DFT results

tetragonal potassium barium niobium oxide KBaNbO4 (space group P4/nmm, #129)
functional: DFT (r2SCAN)
volume: 16 Å³/atom

tetragonal sodium silver bromide NaAgBr2 (space group P4/mmm, #123)
functional: r²SCAN+rVV10
net moment: 0.0 μB/atom

tetragonal K3GeClF6 (space group P4/mbm, #127), gap: G0W0
functional: the Bethe-Salpeter equation (on r²SCAN's bands)
binding energy of the lowest singlet exciton by the Bethe-Salpeter equation: 1.303 eV
height of the first bright exciton above the lowest singlet: 130 meV
separation of the lowest singlet from the first that isn't dark: 130 meV
total oscillator strength of the first bright exciton: 0.87 per nm³
best-polarised oscillator strength of the first bright exciton: 1.3 per nm³
height of the lowest singlet exciton above the lowest triplet: 299.7 meV

KLaTe2 (space group R-3m)
functional: r²SCAN+rVV10
remark: without LO-TO splitting
top optical phonon: 150 cm-1

triclinic Tl9SbTe3S3 (space group P1, #1)
functional: DFT (r2SCAN)
electronic permittivity: 13.68

tetragonal intermetallic Li4ZrPt3Au2 (space group P4/mmm, #123)
functional: DFT (r2SCAN)
density: 12.01 g/cm³
energy above competing phases: 49 meV/atom
cohesive energy: 4.28 eV/atom
states at Fermi level: 0.30 per eV per atom

rhombohedral thallium chromium selenide TlCrSe2 (space group R-3m, #166)
functional: DFT (r2SCAN)
energy of formation: -0.7 eV/atom

trigonal silver barium selenide Ag2BaSe2 (space group P-3m1, #164)
functional: hybrid DFT (HSE06)
calculated band gap: 1.6 eV

orthorhombic sodium platinum aluminum germanide NaPt3AlGe (space group Imm2, #44)
functional: DFT (r2SCAN)
energy of formation: -0.7 eV/atom

rhombohedral Hg3ZrTe2Br6 (space group R-3m, #166)
functional: G0W0 from r²SCAN, before the exciton
calculated band gap by G0W0, before the exciton: 3.84 eV

monoclinic zirconium titanium sulfide ZrTiS4 (space group P2/m, #10), temperature: 300
functional: Boltzmann equation in PET-MAD, on a structure that the potential relaxed and DFT didn't
mean lattice thermal conductivity at 300 K by the Boltzmann equation in a learned potential: 4.16 W/(m K)
lattice thermal conductivity in its best direction at 300 K by the Boltzmann equation in a learned potential: 6.34 W/(m K)
lattice thermal conductivity in its worst direction at 300 K by the Boltzmann equation in a learned potential: 0.67 W/(m K)
ratio of the best direction's lattice thermal conductivity to the worst's at 300 K by the Boltzmann equation in a learned potential: 9.54
mean lattice thermal conductivity with one isotope of each element at 300 K by the Boltzmann equation in a learned potential: 4.18 W/(m K)
mean width of the phonons, as a share of their frequency, at 300 K by the Boltzmann equation in a learned potential: 7.0 %

orthorhombic intermetallic LaNi3Pt2 (space group Cmmm, #65)
functional: DFT (r2SCAN)
energy of formation: -0.6 eV/atom

orthorhombic KB2PO6 (space group Pna21, #33)
functional: r²SCAN+rVV10
net moment: 0.0 μB/atom

triclinic rubidium iodide RbI2 (space group P-1, #2)
functional: rev-vdW-DF2
volume: 47 Å³/atom

orthorhombic PdSbPo (space group Pca21, #29)
functional: r²SCAN+rVV10
density: 9.71 g/cm³
cohesive energy: 3.53 eV/atom
states at Fermi level: 0.435 per eV per atom

tetragonal intermetallic Ca5Zn3 (space group I4/mcm, #140)
functional: r²SCAN+rVV10
highest plasma frequency of any direction: 3.19 eV
difference between the highest and the lowest plasma frequency: 0.25 eV